Relaxed structures from a DFT study of interstitial F at the coincidence interface of Si-terminated NiSi2(111) with Si-terminated 3C-SiC(111)

They can include metastable forms and reference structures, such as a clean host or a free molecule. Learned potentials proposed many of the starting structures, and made any amorphous part.

A slab (C52FNi36Si124, net moment 11.8 μB), relaxed in r2SCAN with the first 53 atoms held:
213
Lattice="11.424 0 0 -5.712 9.8935 0 0 0 33.66" pbc="T T F"
Si -5.708 9.89 13.763
Si 3.042 0.821 14.028
Si 6.178 1.5 14.024
Si 9.194 2.215 14.028
Si 0.776 2.957 14.002
Si 3.931 3.791 14.024
Si 7.038 4.592 14.024
Si 4.911 6.846 14.028
Si -3.531 7.741 14.002
Si 2.766 9.078 14.002
Si -1.379 5.365 14.056
Si 1.758 6.009 14.056
Si -0.368 8.403 14.056
C 9.785 0.465 14.499
C 1.231 1.185 14.499
C 6.131 8.232 14.499
C -1.005 3.548 14.603
C 2.133 4.172 14.607
C -3.157 5.958 14.607
C 0.004 6.592 14.64
C 3.144 7.24 14.603
C -2.128 8.987 14.603
C 1.035 9.646 14.607
C 4.431 2.074 14.676
C 7.415 2.792 14.676
C 5.301 5.017 14.676
Si 5.716 3.294 16.214
Si -5.708 9.89 16.165
Si -1.512 3.404 16.433
Si 1.989 3.573 16.428
Si -3.604 6.382 16.428
Si 3.522 6.873 16.433
Si -1.999 9.499 16.433
Si 1.626 9.821 16.428
Si 0.004 6.592 16.542
Ni 3.898 2.085 16.847
Ni 7.672 2.324 16.847
Ni 5.577 5.473 16.847
Ni 0.246 2.234 17.307
Ni -3.891 8.561 17.307
Ni 3.656 8.981 17.307
Ni -1.802 5.4 17.468
Ni 1.938 5.625 17.468
Ni -0.126 8.751 17.468
Si 2.005 0.93 17.752
Si 5.745 1.109 17.826
Si 9.618 1.262 17.752
Si 3.809 4.361 17.826
Si 7.593 4.412 17.826
Si 5.524 7.69 17.752
Si 0.129 4.414 18.026
Si -1.945 7.572 18.026
Si 1.827 7.79 18.026
F -5.708 9.89 4.904
Si 3.085 0.76 6.503
Si 6.155 1.518 6.521
Si 9.226 2.283 6.503
Si 0.88 3.047 6.499
Si 3.958 3.802 6.521
Si 7.034 4.562 6.521
Si -1.318 5.332 6.501
Si 1.756 6.078 6.501
Si 4.836 6.839 6.503
Si -3.504 7.606 6.499
Si -0.427 8.366 6.501
Si 2.636 9.123 6.499
Si -5.708 9.89 6.503
C 9.682 0.497 7.072
C 1.31 1.258 7.072
C 4.397 2.027 7.11
C 7.473 2.786 7.11
C -0.88 3.557 7.083
C 2.197 4.308 7.103
C 5.278 5.07 7.11
C -3.071 5.834 7.103
C 0.004 6.592 7.098
C 3.074 7.344 7.083
C 6.155 8.128 7.072
C -2.183 8.875 7.083
C 0.885 9.634 7.103
Si 9.664 0.497 8.977
Si 1.319 1.273 8.977
Si 4.396 2.027 9.013
Si 7.473 2.785 9.013
Si -0.883 3.557 8.986
Si 2.193 4.313 9.006
Si 5.278 5.071 9.013
Si -3.065 5.836 9.006
Si 0.004 6.592 9.004
Si 3.075 7.341 8.986
Si 6.164 8.112 8.977
Si -2.181 8.877 8.985
Si 0.883 9.628 9.006
C 4.841 0.249 9.614
C 7.913 0.999 9.606
C -0.452 1.784 9.562
C 2.63 2.539 9.606
C 5.716 3.294 9.625
C 8.791 4.059 9.615
C 0.433 4.82 9.614
C 3.516 5.575 9.615
C 6.605 6.344 9.606
C -1.746 7.107 9.614
C 1.325 7.849 9.614
C 4.396 8.602 9.562
C -3.933 9.391 9.562
Si -0.465 1.776 11.446
Si 4.409 8.594 11.446
Si -3.932 9.406 11.446
Si 4.838 0.254 11.517
Si 7.915 0.986 11.507
Si 2.617 2.543 11.507
Si 5.716 3.294 11.522
Si 8.787 4.054 11.517
Si 0.421 4.815 11.52
Si 3.522 5.574 11.517
Si 6.615 6.353 11.507
Si -1.743 7.12 11.52
Si 1.334 7.841 11.52
C -5.708 9.89 11.931
C 3.083 0.789 12.11
C 6.155 1.511 12.127
C 9.202 2.266 12.11
C 0.831 3.031 12.098
C 3.953 3.805 12.127
C 7.04 4.566 12.127
C -1.336 5.341 12.144
C 1.758 6.057 12.144
C 4.863 6.827 12.11
C -3.494 7.656 12.098
C -0.41 8.378 12.144
C 2.674 9.089 12.099
Si 3.834 2.169 19.266
Si 7.633 2.228 19.266
Si 5.682 5.488 19.267
Si 0.052 2.204 19.525
Si -3.821 8.746 19.526
Si 3.782 8.83 19.526
Si -1.874 5.47 19.664
Si 1.916 5.529 19.664
Si -0.031 8.782 19.665
Ni 1.983 1.08 20.2
Ni 5.742 1.161 20.189
Ni 9.5 1.173 20.199
Ni 3.849 4.339 20.189
Ni 7.55 4.388 20.188
Ni 5.661 7.635 20.198
Ni 0.033 4.372 20.397
Ni -1.938 7.678 20.397
Ni 1.911 7.733 20.397
Si 0.001 -0.001 20.92
Si 3.843 0.015 21.035
Si 7.624 0.06 21.032
Si 1.952 3.262 21.032
Si 9.491 3.319 21.034
Si 3.805 6.558 21.035
Si 7.562 6.571 21.031
Si 5.713 3.298 21.052
Si 0.001 6.595 21.107
Si 1.945 1.106 22.548
Si 9.504 1.13 22.547
Si 7.582 4.388 22.549
Si 5.703 7.665 22.547
Si 5.727 1.141 22.55
Si 3.842 4.371 22.55
Si 0.014 4.39 22.674
Si -1.911 7.696 22.674
Si 1.914 7.71 22.674
Ni 0.005 0.003 23.247
Ni 3.841 0.023 23.363
Ni 7.615 0.036 23.367
Ni 1.94 3.291 23.367
Ni 5.717 3.301 23.413
Ni 9.494 3.316 23.362
Ni 0.006 6.599 23.415
Ni 3.816 6.565 23.363
Ni 7.596 6.576 23.365
Si 0.001 2.197 24.094
Si -3.808 8.803 24.093
Si 3.818 8.798 24.094
Si 3.821 2.201 24.183
Si 7.616 2.212 24.183
Si -1.916 5.503 24.162
Si 1.913 5.486 24.163
Si 5.709 5.492 24.183
Si 0.013 8.81 24.163
Si 0.004 0.005 25.658
Si 3.826 0.018 25.733
Si 7.612 0.022 25.735
Si 1.927 3.302 25.735
Si 9.507 3.308 25.733
Si 3.816 6.583 25.733
Si 7.609 6.586 25.733
Si 5.716 3.303 25.767
Si 0.004 6.601 25.767
Ni 0.002 2.198 26.367
Ni -1.907 5.501 26.441
Ni 1.911 5.496 26.443
Ni -3.808 8.804 26.366
Ni 0.007 8.805 26.442
Ni 3.817 8.801 26.368
Ni 3.815 2.203 26.472
Ni 7.62 2.206 26.471
Ni 5.714 5.501 26.471
Si 1.894 1.097 27.111
Si 9.537 1.096 27.111
Si 0.001 4.386 27.125
Si -1.913 7.71 27.124
Si 1.923 7.705 27.125
Si 5.716 7.715 27.111
Si 5.718 1.105 27.174
Si 3.811 4.4 27.175
Si 7.618 4.404 27.173

A slab (C52FNi36Si124, net moment 12.8 μB), relaxed in r2SCAN with the first 53 atoms held:
213
Lattice="11.424 0 0 -5.712 9.8935 0 0 0 33.66" pbc="T T F"
Si -5.708 9.89 13.763
Si 3.042 0.821 14.028
Si 6.178 1.5 14.024
Si 9.194 2.215 14.028
Si 0.776 2.957 14.002
Si 3.931 3.791 14.024
Si 7.038 4.592 14.024
Si 4.911 6.846 14.028
Si -3.531 7.741 14.002
Si 2.766 9.078 14.002
Si -1.379 5.365 14.056
Si 1.758 6.009 14.056
Si -0.368 8.403 14.056
C 9.785 0.465 14.499
C 1.231 1.185 14.499
C 6.131 8.232 14.499
C -1.005 3.548 14.603
C 2.133 4.172 14.607
C -3.157 5.958 14.607
C 0.004 6.592 14.64
C 3.144 7.24 14.603
C -2.128 8.987 14.603
C 1.035 9.646 14.607
C 4.431 2.074 14.676
C 7.415 2.792 14.676
C 5.301 5.017 14.676
Si 5.716 3.294 16.214
Si -5.708 9.89 16.165
Si -1.512 3.404 16.433
Si 1.989 3.573 16.428
Si -3.604 6.382 16.428
Si 3.522 6.873 16.433
Si -1.999 9.499 16.433
Si 1.626 9.821 16.428
Si 0.004 6.592 16.542
Ni 3.898 2.085 16.847
Ni 7.672 2.324 16.847
Ni 5.577 5.473 16.847
Ni 0.246 2.234 17.307
Ni -3.891 8.561 17.307
Ni 3.656 8.981 17.307
Ni -1.802 5.4 17.468
Ni 1.938 5.625 17.468
Ni -0.126 8.751 17.468
Si 2.005 0.93 17.752
Si 5.745 1.109 17.826
Si 9.618 1.262 17.752
Si 3.809 4.361 17.826
Si 7.593 4.412 17.826
Si 5.524 7.69 17.752
Si 0.129 4.414 18.026
Si -1.945 7.572 18.026
Si 1.827 7.79 18.026
Si 3.086 0.76 6.504
Si 6.155 1.518 6.52
Si 9.225 2.283 6.504
Si 0.881 3.048 6.499
Si 3.958 3.802 6.52
Si 7.034 4.563 6.52
Si -1.316 5.331 6.5
Si 1.756 6.079 6.5
Si 4.837 6.839 6.504
Si -3.505 7.604 6.499
Si -0.429 8.366 6.5
Si 2.635 9.124 6.499
Si -5.708 9.89 6.496
C 9.666 0.501 7.077
C 1.322 1.27 7.077
C 4.398 2.026 7.109
C 7.472 2.787 7.109
C -0.879 3.556 7.082
C 2.197 4.31 7.102
C 5.277 5.069 7.109
C -3.07 5.833 7.101
C 0.004 6.592 7.097
C 3.075 7.346 7.082
C 6.159 8.112 7.077
C -2.185 8.875 7.082
C 0.883 9.633 7.101
Si 9.665 0.497 8.979
Si 1.319 1.273 8.979
Si 4.396 2.027 9.013
Si 7.473 2.784 9.013
Si -0.882 3.557 8.985
Si 2.193 4.313 9.006
Si 5.279 5.071 9.013
Si -3.065 5.835 9.006
Si 0.004 6.592 9.003
Si 3.075 7.342 8.985
Si 6.164 8.112 8.979
Si -2.182 8.877 8.985
Si 0.883 9.628 9.006
C 4.84 0.248 9.614
C 7.911 1 9.609
C -0.451 1.783 9.562
C 2.631 2.54 9.609
C 5.716 3.294 9.624
C 8.791 4.059 9.614
C 0.433 4.82 9.614
C 3.516 5.575 9.614
C 6.605 6.342 9.608
C -1.746 7.107 9.614
C 1.324 7.85 9.614
C 4.396 8.602 9.562
C -3.933 9.391 9.562
Si -0.465 1.776 11.446
Si 4.409 8.594 11.446
Si -3.933 9.406 11.446
Si 4.838 0.254 11.516
Si 7.914 0.986 11.508
Si 2.618 2.544 11.508
Si 5.716 3.294 11.522
Si 8.787 4.054 11.517
Si 0.421 4.815 11.52
Si 3.522 5.574 11.517
Si 6.615 6.352 11.508
Si -1.744 7.12 11.519
Si 1.334 7.841 11.519
C -5.708 9.89 11.931
C 3.083 0.79 12.11
C 6.154 1.512 12.128
C 9.202 2.266 12.11
C 0.831 3.031 12.098
C 3.953 3.806 12.128
C 7.04 4.565 12.127
C -1.336 5.341 12.144
C 1.758 6.057 12.144
C 4.864 6.827 12.11
C -3.494 7.656 12.098
C -0.41 8.378 12.144
C 2.674 9.089 12.098
Si 3.833 2.167 19.267
Si 7.633 2.226 19.265
Si 5.681 5.487 19.266
Si 0.052 2.201 19.525
Si -3.822 8.746 19.526
Si 3.782 8.828 19.526
Si -1.874 5.469 19.664
Si 1.916 5.528 19.665
Si -0.031 8.78 19.665
Ni 1.982 1.078 20.206
Ni 5.743 1.16 20.187
Ni 9.499 1.172 20.197
Ni 3.849 4.337 20.188
Ni 7.55 4.387 20.184
Ni 5.661 7.632 20.196
Ni 0.033 4.37 20.397
Ni -1.939 7.676 20.397
Ni 1.912 7.732 20.401
Si 5.71 9.889 20.918
Si 3.845 0.013 21.033
Si 7.624 0.059 21.031
Si 1.952 3.262 21.032
Si 5.714 3.297 21.05
Si 9.49 3.317 21.032
Si 3.806 6.555 21.035
Si 7.562 6.568 21.028
Si 0.001 6.593 21.106
Si 9.505 1.127 22.547
Si 7.582 4.386 22.543
Si 5.703 7.663 22.546
Si 1.946 1.103 22.554
Si 5.727 1.136 22.55
Si 3.841 4.367 22.551
Si 0.016 4.385 22.674
Si -1.911 7.694 22.675
Si 1.915 7.706 22.679
Ni -5.71 9.891 23.241
Ni 3.844 0.018 23.359
Ni 7.616 0.035 23.365
Ni 1.941 3.291 23.365
Ni 5.72 3.299 23.406
Ni 9.492 3.314 23.357
Ni 0.004 6.595 23.412
Ni 3.819 6.561 23.362
Ni 7.596 6.57 23.36
Si 0.005 2.191 24.087
Si -3.808 8.804 24.086
Si 3.819 8.795 24.096
Si 3.819 2.196 24.173
Si 7.616 2.209 24.185
Si -1.915 5.5 24.163
Si 1.913 5.482 24.165
Si 5.71 5.488 24.185
Si 0.013 8.807 24.163
Si 0.004 0.001 25.674
Si 3.827 0.014 25.749
Si 7.612 0.022 25.735
Si 9.51 3.303 25.726
Si 3.821 6.576 25.735
Si 7.61 6.585 25.727
Si 1.927 3.297 25.753
Si 5.716 3.299 25.759
Si 0.001 6.594 25.766
Ni 0.001 2.195 26.345
Ni -3.807 8.8 26.346
Ni 3.818 2.2 26.443
Ni -1.908 5.497 26.445
Ni 1.912 5.495 26.444
Ni 0.011 8.798 26.442
Ni 3.814 8.794 26.368
Ni 7.622 2.204 26.477
Ni 5.717 5.497 26.477
Si 9.55 1.095 27.114
Si 0.004 4.37 27.13
Si -1.921 7.714 27.128
Si 1.922 7.7 27.11
Si 5.727 7.721 27.114
Si 1.894 1.092 27.183
Si 5.706 1.105 27.179
Si 3.81 4.383 27.181
Si 7.619 4.4 27.154
F 1.857 1.083 28.786
